First-principles data

Within r²SCAN+rVV10, monoclinic (P21/c) Hf0.5Zr0.5O2 with Ti on 12.5% of the cation sites (clamped to the polar phase's (111) plane at +2% biaxial strain, in its own lowest orientation, one quasi-random Hf14Zr14Ti4O64 cell) is found to have an effective coordination number of Ti of 6.1, a mean bond length of Ti of 2.024 Å, an effective coordination number of Hf of 6.7, a mean bond length of Hf of 2.122 Å, an effective coordination number of Zr of 6.7 and a mean bond length of Zr of 2.133 Å.